Simulation summary

r2SCAN predicts that Sc4ZrN5 (Immm) has a shortest Sc–N bond length of 2.23 Å and a shortest Zr–N bond length of 2.25 Å.
r2SCAN predicts that SrSnN2 (I-42d) (remark: signs depend on the cell's orientation) has an electronic contribution to the electro-optic coefficient r63 of -1.10 pm/V and an electronic contribution to the electro-optic coefficient r41 of -1.16 pm/V.
r2SCAN+rVV10 gives monoclinic CoTeSe2 (P2_1/m, No. 11) (evaluated at temperature T = 300 K) a median speed of the phonons responsible for heat conduction along the easiest heat-flow direction of 1.6 km/s and a median lifetime of phonons carrying heat along the best-conducting direction of 2.6 ps.
r2SCAN with spin–orbit coupling gives hexagonal yttrium silver silicide YAgSi (P-62m, No. 189) (remark: The undoped crystal's own electrons and holes change the coefficient by 10 μV/K or more up to 10²⁰ per cm³ at 300 K, up to 10²¹ at 600 K and up to 10²¹ at 900 K, and the second set's often at heavier doping and lower temperature too. Those values, of which some even have their sign reversed, hang on the overlap, and on giving electrons and holes the same relaxation time. r2SCAN can close a real gap. HSE06 gives these bands no gap) an intrinsic Seebeck coefficient at 300 K with DOS scattering of -29 μV/K, an intrinsic Seebeck coefficient at 600 K with DOS scattering of -32 μV/K and an intrinsic Seebeck coefficient at 900 K with DOS scattering of -28 μV/K.
r2SCAN gives tetragonal barium hafnium oxide Ba2HfO4 (I4/mmm, No. 139) (evaluated at temperature T = 600 K) a frequency below which phonons contribute 50% of κ_L of 57 1/cm and a frequency below which phonons contribute 90% of κ_L of 326 1/cm.
r2SCAN and PBEsol+U gives trigonal La6MnGe2S14 (P3, No. 143) a second-order elastic constant C15 of -1.5 GPa.
r2SCAN predicts that rhombohedral ordered Cd0.8Zn0.2S (R3m, No. 160) (remark: signs depend on the cell's orientation) has an EO coefficient r33 of -3.69 pm/V, an EO coefficient r22 of 2.51 pm/V, an EO coefficient r51 of 1.70 pm/V and an EO coefficient r13 of 1.51 pm/V.
r2SCAN+U gives orthorhombic barium cobalt fluoride Ba2CoF6 (Cmce, No. 64) (evaluated at temperature T = 300 K) a 50% thermal conductivity accumulation frequency at 100 nm grain size of 52 1/cm and a 90% thermal conductivity accumulation frequency at 100 nm grain size of 131 1/cm.